Within PBEsol, the (11-20) facet of C2MoW (space group P-6m2, #187) (film 5.8 angstroms in thickness) is found to have a density of states within about 0.2 eV of the Fermi level of 0.579 states/eV per atom.